Computed values

With MACE-MPA-0 (machine-learned potential), we obtain for AlGa2InS6 [R3] an elastic stiffness c44 of 12.52 GPa, a Hill-averaged Poisson ratio of 0.376, a vL (polycrystal) of 5.133 km/s, a vt (polycrystal) of 2.286 km/s and a ΘD (elastic) of 285.2 K. Calculations on AlCu3In2O6 [C2/m] with PBEsol+D3 (remark: doubtful) yield a reciprocal of the direction-averaged inverse hole effective mass of 1.293 m0. With rigid-ion Morse (force field), we obtain for Ba2O6TiZr [P4/mmm] (uniaxial [001] strain of +3%) (remark: doubtful) an average volume per atom of 14 Å^3/atom. With PET-MAD-S 1.6 (machine-learned potential), we obtain for SnGeO4 [Cmmm] (-3% uniaxial strain along [001]) an elastic strain energy of 11.28 meV/atom and an axial stress under uniaxial loading (tensile positive) of -11.54 GPa. Calculations on Co7Mo3W3 [R3m] (uniaxial [0001] strain of +3%) with EAM (force field) yield an elastic strain energy of 8.186 meV/atom and an axial stress under uniaxial loading (tensile positive) of 6.308 GPa. Calculations on ζ′-Au5Sn ((0001) biaxial strain, ε∥ = -2.25%, ε⊥ = 0) with PET-OMAD-S (machine-learned potential) yield an elastic strain energy of 16.93 meV/atom and a mean in-plane stress (negative in compression) of -7.571 GPa. With LDA, we obtain for Cd3SeTe2 [P3m1] (P3m1 ordered phase, 17% dissimilar pairs) an average volume per atom of 31 Å^3/atom. Calculations on IrNiSi2 [Pmn2_1] (+3% equibiaxial strain in (001)) with PBE yield a longest Si–X distance (X = first-shell neighbor) of 2.832 angstrom and a (001) out-of-plane strain of -2.751 %. With MS2, we obtain for AsBrCaMg [Pmm2] a ΔEf of -1.1 eV atom⁻¹. Calculations on TaTiC2 [P-6m2] with PET-MAD-S 1.6 (machine-learned potential) yield a ΔEf of -0.2 eV atom⁻¹. Calculations on Ag2Cl6Sn [Fm-3m] with PBE yield an average volume per atom of 26 Å^3/atom. With LAK, we obtain for GeRu6Sn [R-3m] a magnetization M of 0.5 μB/atom.